We ran RPBE on O at the Σ7 (321) symmetric tilt boundary with a [1̄11] tilt axis in fcc rhodium (1.23 solute atoms per nm²) (remark: the same calculation in r2SCAN missed its lab check) and found that its segregation energy from its most stable site in bulk Rh (negative if bound) (most stable site) is -0.94 eV.